Relaxed structures from a DFT study of these cases:
- B on Si's site with added H near the interface of pseudomorphic Si0.75Ge0.25 on Si(001)
- B on Si's site near the interface of pseudomorphic Si0.75Ge0.25 on Si(001)

They can include metastable forms and reference structures, such as a clean host or a free molecule. Learned potentials proposed many of the starting structures, and made any amorphous part.

A periodic cell (BGe30Si209, charge -1), relaxed in r2SCAN:
240
Lattice="12.174 0 0 0 12.174 0 0 0 32.9198" pbc="T T T"
Si 7.916 0.6 0.685
Si 11.565 1.855 0.689
Si 3.04 3.033 0.708
Si 6.682 4.287 0.687
Ge 10.345 5.476 0.712
Si 1.831 6.685 0.706
Si 5.471 7.926 0.702
Ge 9.123 9.136 0.711
Ge 0.63 10.31 0.688
Si 4.271 11.566 0.712
Ge 0.014 0.027 2.088
Si 3.661 1.216 2.082
Ge 7.311 2.444 2.084
Si 10.97 3.634 2.106
Si 2.409 4.851 2.063
Si 6.108 6.109 2.055
Si 9.752 7.31 2.12
Si 1.232 8.481 2.108
Si 4.858 9.739 2.087
Si 8.474 10.979 2.089
Ge 4.251 5.498 3.443
Si 7.912 6.711 3.442
Si 1.864 0.611 3.472
Si 5.471 1.798 3.465
Si 9.164 3.03 3.481
Si 0.605 4.276 3.464
Si 11.582 7.896 3.48
Si 3.041 9.137 3.47
Si 6.672 10.353 3.465
Ge 10.308 11.569 3.501
Si 6.089 0.004 4.847
Si 3.614 7.32 4.848
Si 7.296 8.517 4.799
Si 10.974 9.711 4.837
Si 2.467 10.975 4.832
Si 9.722 1.244 4.901
Ge 1.211 2.436 4.877
Ge 4.87 3.627 4.883
Ge 8.533 4.879 4.86
Si 0.006 6.078 4.863
Si 7.889 0.641 6.234
Si 1.824 6.684 6.235
Ge 5.481 7.885 6.217
Ge 9.136 9.082 6.213
Ge 0.621 10.368 6.233
Si 4.262 11.615 6.212
Si 11.536 1.826 6.282
Si 3.032 3.05 6.294
Si 6.708 4.253 6.273
Si 10.383 5.466 6.261
Si 3.657 1.225 7.633
Si 7.304 2.44 7.634
Si 2.43 4.878 7.637
Si 6.08 6.053 7.639
Si 9.723 7.25 7.631
Si 1.21 8.499 7.596
Ge 4.884 9.787 7.614
Ge 8.539 10.976 7.628
Si 0.002 0.028 7.657
Si 10.957 3.652 7.652
Si 1.836 0.629 9.008
Si 5.477 1.854 8.998
Si 9.124 3.033 9.015
Si 0.614 4.266 9.016
Si 4.261 5.444 9.007
Si 7.904 6.651 8.991
Ge 11.556 7.915 9.016
Ge 3.008 9.143 9.016
Si 6.712 10.357 9.02
Si 10.377 11.576 9.039
Ge 6.119 0.029 10.4
Si 9.733 1.214 10.387
Si 1.252 2.453 10.378
Si 4.865 3.643 10.404
Si 8.483 4.847 10.376
Si 0.025 6.076 10.401
Ge 3.66 7.269 10.427
Ge 7.315 8.504 10.396
Si 10.954 9.762 10.427
Si 2.383 10.984 10.395
Si 7.954 0.634 11.812
Ge 11.591 1.798 11.767
Si 3.043 3.049 11.784
Si 6.683 4.261 11.779
Ge 10.32 5.511 11.755
Si 1.808 6.673 11.811
Si 5.499 7.874 11.816
Si 9.139 9.16 11.797
Si 0.609 10.34 11.787
Ge 4.228 11.573 11.79
Si 1.237 8.522 13.148
Si 3.608 1.231 13.177
Si 7.327 2.464 13.156
Ge 10.957 3.662 13.197
Si 2.446 4.864 13.17
Si 6.088 6.067 13.19
Si 9.701 7.34 13.164
Ge 4.888 9.707 13.216
Si 8.531 10.972 13.174
Si 0.011 12.133 13.182
Ge 5.477 1.83 14.545
Si 0.647 4.26 14.543
Ge 11.555 7.945 14.54
Si 10.355 11.554 14.538
Si 1.823 0.556 14.552
Si 9.099 3.091 14.573
Si 4.249 5.487 14.561
Si 7.907 6.705 14.552
Si 3.019 9.103 14.576
Si 6.747 10.349 14.585
Ge 9.72 1.224 15.925
Ge 1.23 2.415 15.932
Si 4.874 3.684 15.939
Si 2.41 10.916 15.946
Si 6.083 12.15 15.94
Si 8.535 4.916 15.952
Ge 0.023 6.069 15.958
Si 3.632 7.302 15.954
Si 7.34 8.516 15.95
Si 10.943 9.774 15.953
Si 7.881 0.591 17.317
Si 11.558 1.829 17.328
Si 3.075 3.059 17.312
Si 6.704 4.282 17.291
Si 5.484 7.919 17.279
Si 9.169 9.092 17.341
Si 0.594 10.303 17.34
Si 4.246 11.548 17.284
Si 10.338 5.522 17.359
Si 1.824 6.742 17.371
Si 3.655 1.212 18.649
Si 7.305 2.442 18.65
Si 10.963 3.666 18.663
Si 2.446 4.881 18.665
Si 6.127 6.112 18.655
Si 4.829 9.722 18.652
Si 8.514 10.937 18.657
Si 12.16 12.161 18.656
Si 9.951 7.376 18.804
Si 1.012 8.461 18.806
Si 1.814 0.627 20.006
Si 5.48 1.827 20.01
Si 9.14 3.026 20.014
Si 0.594 4.34 20.024
Si 4.284 5.5 20.011
Si 7.989 6.717 19.99
B 11.569 7.914 20.001
Si 2.97 9.12 19.992
Si 6.676 10.326 20.006
Si 10.361 11.486 20.022
Si 12.107 6.302 21.205
Si 11.027 9.526 21.205
Si 9.752 1.176 21.355
Si 1.204 2.476 21.352
Si 4.872 3.661 21.364
Si 8.531 4.872 21.361
Si 3.642 7.323 21.366
Si 7.314 8.508 21.368
Si 2.428 10.962 21.362
Si 6.09 12.166 21.361
Si 7.921 0.599 22.718
Si 11.566 1.827 22.712
Si 3.037 3.054 22.715
Si 6.703 4.262 22.718
Si 10.388 5.519 22.661
Si 1.773 6.712 22.664
Si 5.478 7.914 22.717
Si 9.186 9.117 22.665
Si 0.572 10.311 22.662
Si 4.258 11.568 22.716
Si 10.965 3.68 24.041
Si 2.408 4.894 24.045
Si 8.551 10.934 24.048
Si 12.167 12.149 24.042
Si 3.65 1.223 24.071
Si 7.31 2.432 24.072
Si 6.085 6.088 24.077
Si 9.738 7.301 24.061
Si 1.22 8.528 24.061
Si 4.874 9.742 24.076
Si 1.817 0.597 25.415
Si 5.479 1.827 25.43
Si 9.142 3.058 25.416
Si 0.606 4.265 25.425
Si 4.243 5.484 25.416
Si 7.918 6.696 25.431
Si 11.566 7.915 25.423
Si 3.042 9.133 25.429
Si 6.715 10.342 25.418
Si 10.353 11.566 25.428
Si 9.746 1.227 26.784
Si 1.214 2.431 26.78
Si 4.861 3.657 26.782
Si 8.52 4.869 26.793
Si 12.172 6.09 26.791
Si 3.651 7.307 26.789
Si 7.31 8.521 26.792
Si 10.961 9.739 26.791
Si 2.437 10.959 26.79
Si 6.096 12.17 26.784
Si 7.916 0.615 28.148
Si 3.042 3.041 28.147
Si 5.48 7.911 28.148
Si 11.569 1.831 28.155
Si 6.688 4.261 28.15
Si 10.346 5.477 28.155
Si 1.826 6.698 28.153
Si 9.134 9.134 28.156
Si 0.613 10.349 28.154
Si 4.266 11.566 28.15
Si 0.006 0.003 29.515
Si 3.656 1.22 29.517
Si 7.298 2.434 29.517
Si 10.958 3.654 29.525
Si 2.436 4.87 29.513
Si 6.081 6.085 29.515
Si 9.736 7.303 29.515
Si 1.223 8.525 29.518
Si 4.874 9.736 29.51
Si 8.524 10.964 29.517
Si 1.831 0.61 30.882
Si 5.476 1.828 30.891
Si 9.124 3.041 30.881
Si 0.617 4.265 30.882
Si 4.256 5.479 30.886
Si 7.904 6.697 30.875
Si 11.565 7.909 30.871
Si 3.056 9.126 30.88
Si 6.694 10.352 30.877
Si 10.354 11.575 30.877
Si 1.222 2.437 32.248
Si 8.497 4.867 32.232
Si 0.021 6.098 32.241
Si 7.277 8.518 32.235
Si 10.955 9.737 32.216
Si 2.474 10.961 32.234
Si 9.743 1.22 32.253
Si 4.859 3.654 32.257
Si 3.651 7.304 32.259
Si 6.088 12.172 32.252

A periodic cell (BGe30Si209, net moment 1 μB), relaxed in r2SCAN:
240
Lattice="12.174 0 0 0 12.174 0 0 0 32.9198" pbc="T T T"
Si 7.913 0.601 0.682
Si 11.562 1.855 0.686
Si 3.037 3.034 0.705
Si 6.679 4.288 0.684
Ge 10.342 5.476 0.709
Si 1.828 6.686 0.703
Si 5.468 7.927 0.699
Ge 9.12 9.137 0.708
Ge 0.627 10.312 0.685
Si 4.268 11.567 0.709
Ge 0.011 0.029 2.085
Si 3.658 1.219 2.079
Ge 7.308 2.446 2.081
Si 10.967 3.636 2.103
Si 2.406 4.854 2.059
Si 6.104 6.112 2.053
Si 9.749 7.312 2.116
Si 1.229 8.483 2.105
Si 4.855 9.741 2.084
Si 8.471 10.981 2.085
Ge 4.25 5.5 3.44
Si 7.911 6.713 3.439
Si 1.863 0.613 3.468
Si 5.47 1.8 3.462
Si 9.163 3.032 3.478
Si 0.603 4.278 3.461
Si 11.581 7.897 3.476
Si 3.04 9.139 3.466
Si 6.67 10.356 3.462
Ge 10.306 11.571 3.497
Si 6.088 0.007 4.844
Si 3.612 7.324 4.845
Si 7.295 8.521 4.796
Si 10.972 9.714 4.832
Si 2.465 10.978 4.829
Si 9.72 1.248 4.897
Ge 1.209 2.439 4.873
Ge 4.869 3.631 4.88
Ge 8.531 4.882 4.857
Si 0.004 6.082 4.86
Si 7.888 0.644 6.231
Si 1.824 6.687 6.232
Ge 5.481 7.888 6.213
Ge 9.136 9.085 6.21
Ge 0.62 10.371 6.229
Si 4.262 11.618 6.208
Si 11.536 1.829 6.278
Si 3.032 3.053 6.29
Si 6.708 4.256 6.27
Si 10.383 5.469 6.258
Si 3.657 1.23 7.63
Si 7.304 2.445 7.632
Si 10.957 3.656 7.649
Si 2.429 4.882 7.634
Si 6.079 6.057 7.636
Si 9.722 7.254 7.628
Si 1.209 8.505 7.593
Ge 4.883 9.791 7.611
Ge 8.538 10.981 7.625
Si 0.001 0.032 7.653
Si 1.837 0.632 9.004
Si 5.478 1.858 8.995
Si 9.126 3.037 9.012
Si 0.615 4.27 9.013
Si 4.263 5.447 9.004
Si 7.905 6.654 8.988
Ge 11.557 7.919 9.013
Ge 3.009 9.147 9.013
Si 6.713 10.36 9.016
Si 10.378 11.58 9.036
Ge 6.118 0.034 10.396
Si 9.732 1.219 10.385
Si 1.252 2.458 10.376
Si 4.866 3.648 10.402
Si 8.483 4.852 10.374
Si 0.025 6.081 10.399
Ge 3.659 7.274 10.425
Ge 7.314 8.509 10.393
Si 10.954 9.767 10.425
Si 2.383 10.99 10.393
Si 7.955 0.637 11.809
Ge 11.593 1.801 11.764
Si 3.045 3.052 11.781
Si 6.685 4.265 11.777
Ge 10.322 5.514 11.753
Si 1.81 6.677 11.809
Si 5.501 7.878 11.813
Si 9.141 9.164 11.796
Si 0.611 10.344 11.785
Ge 4.23 11.576 11.787
Si 1.237 8.528 13.147
Si 3.607 1.236 13.176
Si 7.325 2.468 13.154
Ge 10.956 3.667 13.197
Si 2.446 4.869 13.169
Si 6.088 6.072 13.189
Si 9.7 7.344 13.164
Ge 4.887 9.712 13.214
Si 8.53 10.977 13.173
Si 0.009 12.138 13.182
Ge 5.479 1.832 14.544
Si 0.649 4.262 14.542
Ge 11.557 7.947 14.538
Si 10.357 11.556 14.537
Si 1.825 0.558 14.551
Si 9.1 3.092 14.571
Si 4.252 5.49 14.559
Si 7.909 6.708 14.551
Si 3.021 9.105 14.575
Si 6.748 10.351 14.584
Ge 9.718 1.228 15.925
Ge 1.229 2.42 15.933
Si 4.873 3.688 15.939
Si 2.409 10.92 15.947
Si 6.081 12.153 15.94
Si 8.533 4.919 15.952
Ge 0.02 6.074 15.959
Si 3.632 7.306 15.953
Si 7.339 8.52 15.951
Si 10.941 9.778 15.954
Si 7.882 0.591 17.315
Si 11.559 1.829 17.327
Si 3.077 3.059 17.311
Si 6.706 4.282 17.29
Si 5.486 7.919 17.279
Si 9.17 9.092 17.341
Si 0.596 10.302 17.339
Si 4.247 11.549 17.283
Si 10.339 5.522 17.358
Si 1.828 6.742 17.369
Si 3.653 1.214 18.649
Si 7.302 2.444 18.65
Si 10.96 3.668 18.664
Si 2.444 4.883 18.666
Si 6.125 6.114 18.655
Si 4.827 9.723 18.651
Si 8.511 10.938 18.657
Si 12.157 12.163 18.656
Si 9.948 7.379 18.806
Si 1.008 8.463 18.805
Si 1.814 0.625 20.005
Si 5.48 1.825 20.009
Si 9.14 3.024 20.013
Si 0.595 4.338 20.024
Si 4.286 5.498 20.01
Si 7.989 6.715 19.99
B 11.572 7.91 19.999
Si 2.972 9.117 19.99
Si 6.675 10.325 20.005
Si 10.36 11.484 20.021
Si 12.103 6.301 21.204
Si 11.021 9.525 21.203
Si 9.748 1.175 21.353
Si 1.2 2.474 21.352
Si 4.869 3.66 21.363
Si 8.527 4.871 21.36
Si 3.637 7.322 21.365
Si 7.308 8.508 21.367
Si 2.422 10.961 21.36
Si 6.086 12.166 21.36
Si 7.919 0.597 22.715
Si 11.563 1.824 22.71
Si 3.035 3.052 22.713
Si 6.701 4.26 22.716
Si 10.386 5.516 22.659
Si 1.771 6.709 22.663
Si 5.476 7.912 22.715
Si 9.183 9.114 22.663
Si 0.569 10.309 22.66
Si 4.256 11.565 22.713
Si 10.96 3.679 24.039
Si 2.403 4.892 24.043
Si 8.545 10.933 24.045
Si 12.162 12.148 24.04
Si 3.644 1.221 24.068
Si 7.305 2.431 24.07
Si 6.079 6.087 24.075
Si 9.732 7.3 24.058
Si 1.213 8.526 24.058
Si 4.868 9.74 24.073
Si 1.813 0.596 25.413
Si 5.476 1.825 25.427
Si 9.138 3.056 25.414
Si 0.602 4.263 25.423
Si 4.239 5.483 25.414
Si 7.914 6.694 25.429
Si 11.562 7.913 25.421
Si 3.038 9.131 25.426
Si 6.711 10.341 25.416
Si 10.349 11.564 25.425
Si 9.74 1.226 26.78
Si 1.208 2.431 26.778
Si 4.855 3.656 26.779
Si 8.514 4.868 26.79
Si 12.166 6.09 26.789
Si 3.644 7.306 26.786
Si 7.303 8.52 26.789
Si 10.954 9.738 26.788
Si 2.43 10.958 26.787
Si 6.089 12.169 26.781
Si 7.911 0.614 28.145
Si 3.037 3.04 28.145
Si 6.684 4.26 28.147
Si 5.475 7.91 28.146
Si 4.261 11.565 28.147
Si 11.564 1.829 28.152
Si 10.342 5.476 28.153
Si 1.821 6.697 28.151
Si 9.129 9.133 28.154
Si 0.608 10.348 28.151
Si 0.001 0.003 29.512
Si 3.651 1.22 29.513
Si 7.293 2.435 29.513
Si 10.952 3.654 29.521
Si 2.431 4.87 29.51
Si 6.075 6.085 29.512
Si 9.73 7.303 29.512
Si 1.217 8.525 29.515
Si 4.868 9.736 29.507
Si 8.518 10.965 29.513
Si 1.827 0.61 30.879
Si 5.472 1.828 30.887
Si 9.12 3.041 30.878
Si 0.613 4.264 30.879
Si 4.253 5.479 30.884
Si 7.9 6.697 30.872
Si 11.561 7.909 30.868
Si 3.051 9.126 30.877
Si 6.69 10.352 30.874
Si 10.349 11.575 30.874
Si 6.083 0 32.249
Si 9.739 1.221 32.25
Si 1.218 2.439 32.245
Si 8.492 4.868 32.229
Si 0.016 6.098 32.237
Si 7.273 8.519 32.232
Si 10.95 9.738 32.213
Si 2.47 10.962 32.231
Si 4.855 3.655 32.254
Si 3.647 7.305 32.256

A periodic cell (BGe30Si209, charge +1), relaxed in r2SCAN:
240
Lattice="12.174 0 0 0 12.174 0 0 0 32.9198" pbc="T T T"
Si 7.912 0.601 0.681
Si 11.562 1.856 0.685
Si 3.037 3.035 0.705
Si 6.678 4.288 0.683
Ge 10.342 5.476 0.708
Si 1.828 6.686 0.702
Si 5.467 7.928 0.699
Ge 9.119 9.137 0.707
Ge 0.626 10.312 0.684
Si 4.267 11.568 0.708
Ge 0.008 0.031 2.084
Si 3.655 1.22 2.078
Ge 7.306 2.448 2.08
Si 10.965 3.638 2.102
Si 2.404 4.856 2.059
Si 6.102 6.114 2.052
Si 9.746 7.314 2.115
Si 1.226 8.485 2.103
Si 4.853 9.743 2.083
Si 8.468 10.983 2.084
Ge 4.249 5.501 3.439
Si 7.911 6.714 3.438
Si 1.862 0.614 3.467
Si 5.469 1.802 3.462
Si 9.162 3.033 3.476
Si 0.603 4.279 3.461
Si 11.58 7.898 3.475
Si 3.038 9.14 3.465
Si 6.669 10.357 3.461
Ge 10.305 11.572 3.495
Si 6.085 0.01 4.844
Si 3.609 7.327 4.845
Si 7.292 8.524 4.795
Si 10.97 9.716 4.831
Si 2.462 10.98 4.828
Si 9.718 1.25 4.897
Ge 1.207 2.441 4.872
Ge 4.867 3.634 4.88
Ge 8.529 4.885 4.857
Si 0.002 6.085 4.86
Si 7.888 0.646 6.23
Si 1.824 6.689 6.232
Ge 5.48 7.889 6.211
Ge 9.136 9.087 6.209
Ge 0.619 10.373 6.228
Si 4.261 11.62 6.207
Si 11.535 1.831 6.277
Si 3.031 3.054 6.289
Si 6.708 4.258 6.269
Si 10.383 5.471 6.257
Si 3.655 1.233 7.63
Si 7.302 2.448 7.632
Si 10.955 3.659 7.649
Si 2.427 4.886 7.634
Si 6.077 6.061 7.636
Si 9.72 7.258 7.627
Si 1.207 8.509 7.593
Ge 4.88 9.794 7.61
Ge 8.536 10.985 7.625
Si 12.173 0.035 7.653
Si 1.837 0.633 9.003
Si 5.478 1.86 8.994
Si 9.126 3.039 9.012
Si 0.615 4.271 9.013
Si 4.263 5.448 9.003
Si 7.906 6.656 8.987
Ge 11.558 7.921 9.013
Ge 3.011 9.149 9.013
Si 6.713 10.361 9.015
Si 10.378 11.582 9.036
Ge 6.116 0.038 10.396
Si 9.73 1.223 10.386
Si 1.251 2.46 10.376
Si 4.865 3.651 10.403
Si 8.482 4.856 10.375
Si 0.024 6.085 10.399
Ge 3.658 7.278 10.425
Ge 7.313 8.513 10.394
Si 10.952 9.77 10.425
Si 2.381 10.994 10.394
Si 7.955 0.638 11.809
Ge 11.594 1.803 11.764
Si 3.046 3.053 11.781
Si 6.686 4.268 11.777
Ge 10.324 5.516 11.754
Si 1.811 6.679 11.809
Si 5.502 7.879 11.814
Si 9.142 9.165 11.796
Si 0.612 10.345 11.785
Ge 4.231 11.577 11.787
Si 1.236 8.531 13.149
Si 3.606 1.24 13.178
Si 7.324 2.47 13.155
Ge 10.954 3.671 13.198
Si 2.446 4.872 13.17
Si 6.088 6.076 13.19
Si 9.699 7.347 13.165
Ge 4.886 9.715 13.215
Si 8.528 10.98 13.175
Si 0.008 12.142 13.184
Ge 5.48 1.832 14.544
Si 0.652 4.262 14.543
Ge 11.559 7.947 14.539
Si 10.358 11.556 14.539
Si 1.827 0.558 14.552
Si 9.101 3.092 14.571
Si 4.254 5.491 14.56
Si 7.911 6.709 14.553
Si 3.023 9.106 14.576
Si 6.75 10.351 14.585
Ge 9.717 1.23 15.927
Ge 1.228 2.423 15.935
Si 4.873 3.69 15.94
Si 2.409 10.922 15.949
Si 6.08 12.155 15.941
Si 8.533 4.921 15.954
Ge 0.019 6.076 15.961
Si 3.633 7.308 15.954
Si 7.339 8.522 15.953
Si 10.94 9.78 15.956
Si 7.884 0.59 17.316
Si 11.561 1.829 17.328
Si 3.08 3.058 17.313
Si 6.709 4.281 17.291
Si 5.489 7.919 17.28
Si 9.173 9.092 17.343
Si 0.598 10.301 17.34
Si 4.249 11.549 17.285
Si 10.341 5.522 17.359
Si 1.832 6.741 17.37
Si 3.653 1.215 18.651
Si 7.302 2.445 18.651
Si 10.959 3.67 18.666
Si 2.445 4.884 18.667
Si 6.126 6.114 18.656
Si 4.827 9.724 18.652
Si 8.51 10.94 18.658
Si 12.156 12.164 18.657
Si 9.947 7.381 18.808
Si 1.007 8.464 18.806
Si 1.816 0.623 20.005
Si 5.483 1.823 20.01
Si 9.143 3.021 20.014
Si 0.598 4.335 20.025
Si 4.29 5.495 20.012
Si 7.992 6.712 19.992
B 11.577 7.906 20
Si 2.975 9.114 19.99
Si 6.678 10.323 20.006
Si 10.363 11.482 20.021
Si 12.103 6.301 21.205
Si 11.02 9.525 21.202
Si 9.748 1.174 21.354
Si 1.2 2.474 21.352
Si 4.87 3.658 21.364
Si 8.527 4.87 21.362
Si 3.638 7.32 21.365
Si 7.308 8.507 21.367
Si 2.421 10.959 21.359
Si 6.086 12.165 21.361
Si 7.921 0.593 22.716
Si 11.566 1.821 22.71
Si 3.038 3.048 22.713
Si 6.704 4.256 22.717
Si 10.389 5.513 22.659
Si 1.775 6.704 22.663
Si 5.48 7.908 22.716
Si 9.186 9.11 22.662
Si 0.571 10.306 22.66
Si 4.258 11.561 22.713
Si 10.96 3.677 24.038
Si 2.403 4.889 24.043
Si 8.545 10.93 24.045
Si 12.161 12.146 24.039
Si 3.643 1.218 24.068
Si 7.305 2.428 24.07
Si 6.079 6.084 24.075
Si 9.732 7.297 24.058
Si 1.213 8.523 24.057
Si 4.867 9.738 24.073
Si 1.815 0.592 25.412
Si 5.478 1.82 25.426
Si 9.141 3.053 25.413
Si 0.604 4.258 25.423
Si 4.242 5.478 25.414
Si 7.916 6.69 25.428
Si 11.564 7.908 25.421
Si 3.04 9.126 25.425
Si 6.714 10.336 25.415
Si 10.351 11.56 25.425
Si 9.739 1.223 26.779
Si 1.208 2.427 26.777
Si 4.855 3.652 26.778
Si 8.515 4.865 26.789
Si 12.166 6.086 26.788
Si 3.643 7.303 26.786
Si 7.303 8.517 26.789
Si 10.954 9.736 26.788
Si 2.43 10.955 26.786
Si 6.089 12.166 26.779
Si 7.913 0.611 28.144
Si 3.038 3.037 28.144
Si 6.685 4.256 28.146
Si 5.477 7.907 28.145
Si 4.262 11.561 28.146
Si 11.565 1.826 28.151
Si 10.343 5.473 28.152
Si 1.823 6.694 28.15
Si 9.131 9.131 28.153
Si 0.609 10.345 28.15
Si 0 0.001 29.512
Si 3.649 1.218 29.512
Si 7.291 2.432 29.513
Si 10.951 3.652 29.52
Si 2.43 4.868 29.509
Si 6.074 6.083 29.511
Si 9.729 7.301 29.512
Si 1.216 8.523 29.514
Si 4.867 9.734 29.506
Si 8.517 10.963 29.512
Si 1.828 0.609 30.879
Si 5.472 1.826 30.886
Si 9.121 3.04 30.877
Si 0.613 4.263 30.878
Si 4.253 5.477 30.883
Si 7.9 6.696 30.871
Si 11.562 7.908 30.868
Si 3.051 9.125 30.877
Si 6.69 10.351 30.873
Si 10.349 11.574 30.873
Si 6.081 -0.001 32.248
Si 9.736 1.221 32.249
Si 1.217 2.439 32.244
Si 8.49 4.868 32.228
Si 0.014 6.098 32.236
Si 7.27 8.518 32.231
Si 10.947 9.739 32.212
Si 2.468 10.962 32.231
Si 4.853 3.655 32.253
Si 3.645 7.304 32.255
